Simulation summary

According to PBE0, a vacancy–H defect pair (V(Zr)–H(i)) in monoclinic zirconium oxide in P21/c (remark: the host may rearrange around v_Zr–H_i(0); the host may rearrange around v_Zr(-1); v_Zr can rearrange into a lower defect) has a binding energy (energy released on pairing) for (V(Zr)–H(i))^{×} from V(Zr)′ + H(i)^{•} of 1.56 eV. At the DFT-HSE06 level, a F–Ge defect pair (F(O)–Ge(Ga)) in β-gallia shows a binding energy (energy released on pairing) for Fermi level at the host's own trapped hole's level of -0.86 eV, a binding energy (energy released on pairing) for Fermi level in the middle of the gap of -0.86 eV, a binding energy (energy released on pairing) for Fermi level at the conduction band minimum of 0.14 eV and a binding energy (energy released on pairing) for neutral defects of 0.14 eV. According to PBE0, a F–Mg defect pair (F(O)–Mg(Si)) in quartz (silicon(IV) oxide) in P3221 (remark: the host may rearrange around F_O–Mg_Si(+1); the host may rearrange around Mg_Si(0)) has a binding energy (energy released on pairing) for (F(O)–Mg(Si))^{•} from F(O)^{•} + Mg(Si)^{×} of 2.15 eV. According to DFT-r2SCAN, a B–vacancy defect pair (B(C)–V(C)) in 4H-carborundum in P63mc has a binding energy (energy released on pairing) for (B(C)–V(C))^{•} from B(C)′ + V(C)^{••} of 1.15 eV, a binding energy (energy released on pairing) for (B(C)–V(C))^{×} from B(C)′ + V(C)^{•} of 0.86 eV and a binding energy (energy released on pairing) for (B(C)–V(C))′ from B(C)′ + V(C)^{×} of 0.62 eV. According to DFT-HSE06, a Si–Sr defect pair (Si(Hf)–Sr(Hf)) in monoclinic hafnium dioxide in P21/c has a binding energy (energy released on pairing) for Fermi level in the middle of the gap of 0.98 eV. At the DFT-HSE06 level, a Sn–vacancy defect pair (Sn(In)–V(O)) in bixbyite indium sesquioxide shows a binding energy (energy released on pairing) for (Sn(In)–V(O))^{•••} from Sn(In)^{•} + V(O)^{••} of -0.94 eV and a binding energy (energy released on pairing) for (Sn(In)–V(O))^{•} from Sn(In)^{•} + V(O)^{•} + e⁻ of -0.05 eV. At the DFT-r2SCAN level, an In–Cr defect pair (In(Si)–Cr(i)) in Si (elemental silicon) shows a binding energy (energy released on pairing) for (In(Si)–Cr(i))^{×} from In(Si)′ + Cr(i)^{•} of 0.53 eV. According to DFT-r2SCAN, a N–Zn defect pair (N(O)–Zn(Al)) in α-aluminium oxide in R-3c has a binding energy (energy released on pairing) for (N(O)–Zn(Al))^{••} from N(O)^{••} + Zn(Al)^{×} of 1.37 eV, a binding energy (energy released on pairing) for (N(O)–Zn(Al))^{×} from N(O)^{•} + Zn(Al)′ of 1.06 eV, a binding energy (energy released on pairing) for (N(O)–Zn(Al))′ from N(O)^{×} + Zn(Al)′ of 0.22 eV and a binding energy (energy released on pairing) for (N(O)–Zn(Al))′′ from N(O)′ + Zn(Al)′ of -0.64 eV. According to DFT-HSE06, a Sb–F defect pair (Sb(Si)–F(i)) in zinc blende SiGe (modeled as an ordered alloy) (remark: F_i can rearrange into a lower defect) has a binding energy (energy released on pairing) for Fermi level in the middle of the gap of 0.39 eV, a binding energy (energy released on pairing) for Fermi level at the conduction band minimum of 0.39 eV and a binding energy (energy released on pairing) for neutral defects of 1.49 eV. At the DFT-r2SCAN level, a C–Si defect pair (C(N)–Si(Ga)) in GaN (gallium mononitride) shows a binding energy (energy released on pairing) for (C(N)–Si(Ga))^{•} from C(N)^{×} + Si(Ga)^{•} of 0.21 eV and a binding energy (energy released on pairing) for (C(N)–Si(Ga))^{×} from C(N)′ + Si(Ga)^{•} of 0.74 eV. According to PBE0, a F–Ge defect pair (F(O)–Ge(Y)) in cubic yttrium(III) oxide has a binding energy (energy released on pairing) for (F(O)–Ge(Y))^{••} from F(O)^{•} + Ge(Y)^{•} of 0.27 eV, a binding energy (energy released on pairing) for (F(O)–Ge(Y))^{×} from F(O)^{•} + Ge(Y)′ of 1.00 eV, a binding energy (energy released on pairing) for (F(O)–Ge(Y))′ from F(O)^{×} + Ge(Y)′ of 1.37 eV and a binding energy (energy released on pairing) for (F(O)–Ge(Y))′′ from F(O)′ + Ge(Y)′ of 1.43 eV. At the PBE0 level, a F–O defect pair (F(O)–O(i)) in monoclinic HfZrO4 (hafnium zirconate) in Pc (modeled as an ordered alloy) (remark: F_O–O_i(-1) has rearranged away from the named sites) shows a binding energy (energy released on pairing) for (F(O)–O(i))′ from F(O)^{•} + O(i)′′ of 0.99 eV. At the DFT-r2SCAN level, a F–F defect pair (F(O)–F(O)) in alpha-tin(II) oxide in P4/nmm shows a binding energy (energy released on pairing) for (F(O)–F(O))^{••} from F(O)^{•} + F(O)^{•} of -0.16 eV. At the DFT-r2SCAN level, an Al–vacancy defect pair (Al(Ga)–V(In)) in monoclinic InGaZnO4 (indium gallium zinc oxide) in P2/m (modeled as an ordered alloy) (remark: Al_Ga–v_In can rearrange into a lower defect) shows a binding energy (energy released on pairing) for (Al(Ga)–V(In))′′′ from Al(Ga)^{×} + V(In)′′′ of -0.02 eV.